C5H8NO4Tl [P21, no. 4]
functional: DFT-HSE06
calculated electronic band gap: 4.68 eV